DFT results

| formula | symmetry | functional | result |
|---|---|---|---|
| Na₆VF₁₂ | P1̄ | r2SCAN meta-GGA | nearest neighbours (V–F) 1.78 Å; nearest neighbours (F–F) 2.01 Å; nearest neighbours (Na–F) 2.15 Å |
| P₂TeSe₆ | R3 | r2SCAN+rVV10 | shear modulus 11.7 GPa; Young's modulus 29.5 GPa; Poisson ratio 0.26; density 4.56 g/cm³; hydrostatic bulk modulus 18.1 GPa; universal anisotropy index 2.3 |
| CsLiIn₂I₈ | P3̄ | r2SCAN+rVV10 | formation energy -1.0 eV per atom |
| Sc₂AsP | R3̄m | r2SCAN meta-GGA | nearest neighbours (Sc–P) 2.67 Å; nearest neighbours (Sc–As) 2.73 Å |